At the r2SCAN level, chalcopyrite BeGeN2 shows a D_calc of 4.95 g/cm³, an energy relative to the most stable decomposition products of -158 meV per atom and a cohesive energy per atom of 5.07 eV per atom.

At the r2SCAN level, Cu2InS3 (space group Fdd2, #43) shows a D_calc of 4.73 g/cm³, an energy relative to the most stable decomposition products of -5 meV per atom, a cohesive energy per atom of 3.71 eV per atom and an electronic DOS g(EF) of 0.45 per eV per atom.

According to r2SCAN, Ge2N3H (space group Cmc21, #36) has a D_calc of 4.51 g/cm³, an energy relative to the most stable decomposition products of -8 meV per atom and a cohesive energy per atom of 4.29 eV per atom.

According to r2SCAN, CaAgAs (space group Pnma, #62) has a D_calc of 5.71 g/cm³, an energy relative to the most stable decomposition products of 32 meV per atom and a cohesive energy per atom of 3.48 eV per atom.

According to r2SCAN+rVV10, MnFeSn4 (space group I422, #97) has a D_calc of 8.22 g/cm³, an energy relative to the most stable decomposition products of 46 meV per atom, a cohesive energy per atom of 3.65 eV per atom and an electronic DOS g(EF) of 0.46 per eV per atom.

According to r2SCAN+rVV10, CsRbSnS3 (space group C2/m) has a D_calc of 3.55 g/cm³, an energy relative to the most stable decomposition products of -4 meV per atom and a cohesive energy per atom of 3.53 eV per atom.

At the r2SCAN level, Y3Mg2Cu3 (space group P63/mcm, #193) shows a D_calc of 4.94 g/cm³, an energy relative to the most stable decomposition products of 30 meV per atom, a cohesive energy per atom of 3.63 eV per atom and an electronic DOS g(EF) of 0.68 per eV per atom.

At the r2SCAN+U level, Zn2CoSiO5 (space group C2/m, #12) shows a D_calc of 4.72 g/cm³.

At the r2SCAN level, FeRh3 (space group P63/mmc, #194) shows a D_calc of 11.25 g/cm³, an energy relative to the most stable decomposition products of 20 meV per atom and an electronic DOS g(EF) of 0.70 per eV per atom.

At the r2SCAN level, Ta3AlB8 (space group P6/mmm, #191) shows a D_calc of 10.10 g/cm³, an energy relative to the most stable decomposition products of 86 meV per atom, a cohesive energy per atom of 6.91 eV per atom and an electronic DOS g(EF) of 0.24 per eV per atom.

At the r2SCAN+rVV10 level, rock-salt CaO (space group Fm-3m) shows a D_calc of 3.42 g/cm³, an energy relative to the most stable decomposition products of -979 meV per atom and a cohesive energy per atom of 5.81 eV per atom. As measured, it has a density of 3.3 g/cm³ (lime, cubic) and a cohesive energy of 1062.5 kJ/mol, or 5.506 eV per atom (298 K, standard enthalpy of atomisation).

According to r2SCAN, Ti6Ni7 (space group R-3m, #166) has a D_calc of 6.87 g/cm³, an energy relative to the most stable decomposition products of 50 meV per atom, a cohesive energy per atom of 5.03 eV per atom and an electronic DOS g(EF) of 0.88 per eV per atom.

According to r2SCAN+rVV10, In2SbAs (space group P-4m2) has a D_calc of 5.65 g/cm³, an energy relative to the most stable decomposition products of 23 meV per atom and a cohesive energy per atom of 3.05 eV per atom.

At the r2SCAN+rVV10 level, Cu2Se3 (space group Fdd2, #43) shows a D_calc of 5.95 g/cm³, an energy relative to the most stable decomposition products of 107 meV per atom, a cohesive energy per atom of 3.33 eV per atom and an electronic DOS g(EF) of 0.35 per eV per atom.

According to r2SCAN, La12Ni6Sb (space group Im-3, #204) has a D_calc of 6.61 g/cm³, an energy relative to the most stable decomposition products of 12 meV per atom, a cohesive energy per atom of 4.44 eV per atom and an electronic DOS g(EF) of 1.18 per eV per atom.

According to r2SCAN+rVV10, La4O (space group Pm-3m, #221) has a D_calc of 6.88 g/cm³, an energy relative to the most stable decomposition products of 18 meV per atom, a cohesive energy per atom of 5.19 eV per atom and an electronic DOS g(EF) of 1.07 per eV per atom.